crystal  space group  functional  result
Co2Si-type distrontium germanide  -  r2SCAN  average on-site force constant of Sr 56 N/m; average on-site force constant of Ge 59 N/m
mercury(II) amidochloride (Hg(NH2)Cl)  Pmma, no. 51  r2SCAN+rVV10  average on-site force constant of Hg 206 N/m; average on-site force constant of N 653 N/m; average on-site force constant of H 253 N/m; average on-site force constant of Cl 34 N/m
MnBi3Ag3Se8  R-3m, no. 166  r2SCAN+rVV10  average on-site force constant of Ag 44 N/m; average on-site force constant of Bi 79 N/m; average on-site force constant of Mn 107 N/m; average on-site force constant of Se 69 N/m
C4H7ClN2Na2O4S  Imma  r2SCAN+rVV10  average on-site force constant of Cl 56 N/m
AgLaSrTe2Se  Cmcm, no. 63  r2SCAN+rVV10  average on-site force constant of Ag 53 N/m; average on-site force constant of Sr 44 N/m; average on-site force constant of La 103 N/m; average on-site force constant of Te 78 N/m; average on-site force constant of Se 85 N/m
scandium oxybromide (ScOBr)  Pmmn, no. 59  r2SCAN+rVV10  average on-site force constant of Sc 235 N/m; average on-site force constant of O 201 N/m; average on-site force constant of Br 77 N/m
CuAu-ordered Ga2SbAs  P-4m2, no. 115  r2SCAN+rVV10  average on-site force constant of Ga 139 N/m; average on-site force constant of Sb 173 N/m; average on-site force constant of As 159 N/m
double perovskite YSr2SbO6  -  r2SCAN  average on-site force constant of Sr 105 N/m; average on-site force constant of Y 273 N/m; average on-site force constant of Sb 592 N/m; average on-site force constant of O 184 N/m
Cd2TeS  R3m  r2SCAN+rVV10  average on-site force constant of Cd 85 N/m; average on-site force constant of Te 120 N/m; average on-site force constant of S 103 N/m
Ba(ClO4)2·3H2O  P63/m, no. 176  r2SCAN  average on-site force constant of Ba 72 N/m; average on-site force constant of H 291 N/m; average on-site force constant of Cl 1324 N/m; average on-site force constant of O 414 N/m
InMnAg2S4  I-4, no. 82  r2SCAN  average on-site force constant of Ag 53 N/m; average on-site force constant of Mn 134 N/m; average on-site force constant of In 141 N/m; average on-site force constant of S 115 N/m
Sr3Ga3Ge2TaO14  P321, no. 150  r2SCAN  average on-site force constant of Sr 106 N/m; average on-site force constant of Ga 358 N/m; average on-site force constant of Ge 607 N/m; average on-site force constant of Ta 491 N/m; average on-site force constant of O 245 N/m
BiNa3O3  I-43m, no. 217  r2SCAN  average on-site force constant of Na 58 N/m; average on-site force constant of Bi 342 N/m; average on-site force constant of O 143 N/m
scheelite-type potassium pertechnetate  -  r2SCAN  average on-site force constant of K 37 N/m; average on-site force constant of Tc 1136 N/m; average on-site force constant of O 278 N/m
InLa2O2  I4/mmm, no. 139  r2SCAN  average on-site force constant of La 169 N/m; average on-site force constant of In 26 N/m; average on-site force constant of O 125 N/m
orthorhombic bismuth tantalate  -  r2SCAN  average on-site force constant of Bi 221 N/m; average on-site force constant of Ta 482 N/m; average on-site force constant of O 209 N/m